According to r²SCAN, the (010) surface of Ge2STe [P21/m] (6.0 Å film) has a surface energy of 0.29 J/m2.
At the optB88-vdW level, a Ca₃Ir₂Ge₄(010) slab [C2/m, monoclinic] (4.3 Å thick film) (remark: doubtful: it includes the strain energy of another functional's geometry) shows a surface energy of 1.07 J/m2.
At the PBEsol level, the (100) surface of Hf2Ti4In3 [C2/m] (6.9 Å film) shows a surface energy of 1.78 J/m2.
At the PBEsol level, a MoRu₂(0001) slab [P6₃/mmc, hexagonal] (13.0 Å thick film) shows a surface energy of 2.40 J/m2.
At the r²SCAN+SOC level, the (100) surface of YCu4Zn2 [I4/mmm] (9.5 Å film) (remark: doubtful: it includes the strain energy of another functional's geometry) shows a surface energy of 1.56 J/m2.
At the HSE06 level, a Ti₆NO₂(11-20) slab [P-31m, trigonal] (5.1 Å thick film) (remark: doubtful: it includes the strain energy of another functional's geometry) shows a surface energy of 2.77 J/m2.
According to N12, the (001) surface of NdP5 [P21/m] (10.4 Å film) (remark: doubtful: it includes the strain energy of another functional's geometry) has a surface energy of 0.77 J/m2.
At the r²SCAN level, the (100) surface of Y2Pd2Au [P4/mbm] (7.4 Å film) shows a surface energy of 1.32 J/m2.
At the r²SCAN+SOC level, the (010) surface of Mg2Rh3Si [Cmmm] (12.7 Å film) shows a surface energy of 1.90 J/m2.
At the r²SCAN level, a SrHfPd₂(110) slab [P4/mmm, tetragonal] (7.2 Å thick film) shows a surface energy of 0.90 J/m2.
At the BEEF-vdW level, the (11-20) surface of CaAuAs [P-6m2] (15.2 Å film) (remark: doubtful: it includes the strain energy of another functional's geometry) shows a surface energy of 0.69 J/m2.
At the PBEsol level, a PdAuAg₄(100) slab [C2/m, monoclinic] (8.5 Å thick film) shows a surface energy of 1.23 J/m2.